Calculated properties

## tetragonal Hf2PbSrO6 (I-42m)
MACE-MPA-0 (machine-learned potential) results
formation energy from the elements: -3.14 eV per atom

## monoclinic Ge15Si (Pm), neutral missing Ge atom (v_{Ge}) (site 15 of 15), 32-atom cell
PBEsol results
average nearest-neighbor outward relaxation at the defect site: -0.365 Å
maximum atomic displacement in the host lattice: 0.454 Å

## Ga2TeSe (P63mc), sheet, 3 layers
HSE06@PBE results
remark: doubtful
valence band maximum below the vacuum level: 5.78 eV

## alpha-cristobalite SiO2(001) surface (P41212), 7.1 Å film
PBE results
conduction band minimum below the vacuum level: 4.55 eV
measured: SiO2 (amorphous): electron affinity = 0.9 eV (300 K, approximate)

## rhombohedral Al4Ni3 (R-3m)
PET-OMat-S (machine-learned potential) results
C44: 48.25 GPa
Hill-averaged Poisson ratio: 0.330

## rhombohedral CuCoSi4(11-20) surface (R-3m), 5.8 Å film
PBEsol results
work function: 5.00 eV

## zinc blende HgSe(110) surface (F-43m), 15.5 Å film
PBE results
conduction band minimum below the vacuum level: 5.16 eV

## hexagonal NbZr2HfN4(11-20) surface (P-6m2), 4.6 Å film
PBEsol results
mean distance to the closest neighbouring atom: 2.065 Å
height difference between the highest and lowest nuclei in the film: 3.005 Å
smallest interatomic separation: 1.997 Å

## cubic InP(110) surface (F-43m), 10.4 Å film
PBE+D3(BJ) results
valence band maximum below the vacuum level: 5.02 eV
measured: ionisation energy = 5.68 eV (single crystal, (110) face, photoelectric threshold)

## rhombohedral Bi2Te3 (R-3m), two-dimensional (2D) nanosheet, 2 layers
PBE+D3 results
valence band maximum below the vacuum level: 4.91 eV
measured: Bi2Te3 (R-3m): ionisation energy = 5.3 eV (photoemission threshold)

## tetragonal TiZrN2(110) surface (P4/mmm), 8.8 Å film
LDA results
mean distance to the closest neighbouring atom: 2.083 Å
height difference between the highest and lowest nuclei in the film: 6.675 Å
smallest interatomic separation: 1.953 Å

## HfO2 (P42/nmc), (100) surface, 8.9 Å film
PBE results
remark: doubtful: it includes the strain energy of another functional's geometry
surface energy per unit area: 1.53 J/m2

## trigonal VSSe (P3m1)
PBE+D3(BJ) results
formation energy from the elements: -0.84 eV per atom

## tetragonal CaLi2SiO4(100) surface (I-42m), 12.6 Å film
PBEsol results
surface energy per unit area: 1.07 J/m2

## β-Si3N4(0001) surface, 5.8 Å film
PBEsol results
valence band maximum below the vacuum level: 6.22 eV

## monoclinic TiBaO3 (Pm), neutral missing Ba atom (v_{Ba}), 30-atom cell, from the pure elements
MACE-MPA-0 (machine-learned potential) results
E_f: 8.26 eV

## IrO2, film with its surfaces parallel to the (100) planes, about 11 Å thick, with S for the outermost O
PBE results
mean density of states in a window of roughly ±0.2 eV centred on EF: 0.623 states/eV per atom

## orthorhombic NbTiO4 (Cmmm)
PBEsol results
remark: doubtful
mean density of states in a window of roughly ±0.4 eV centred on EF: 0.481 states/eV per atom
spin polarisation near the Fermi level: 15.27 %

## cubic AlSb(110) surface (F-43m), 6.6 Å film
HSE06@PBE results
theoretical electronic band gap: 0.64 eV
measured: bulk AlSb (F-43m): band gap = 1.58 eV (indirect)

## anti-CdI2-type Ti2O (P-3m1), (11-20) surface, 8.9 Å film
PBE+U results
theoretical electronic band gap: 0.00 eV

## hexagonal SnCu3 (P63/mmc)
WC results
mean density of states in a window of roughly ±0.2 eV centred on EF: 0.258 states/eV per atom

## HfZrS4, sheet
PBE results
valence band maximum below the vacuum level: 6.44 eV

## TiSiC2 (R3m), Sc substituting for Ti, under -1% of biaxial strain in the (0001) plane (on the ordered crystal's own axes), 1 in 16
r2SCAN+rVV10 results
substitution energy E_sub: 1.86 eV

## orthorhombic MoSiO4(100) surface (Cmmm), 12.7 Å film
PET-OMAD-S (machine-learned potential) results
surface energy per unit area: 1.60 J/m2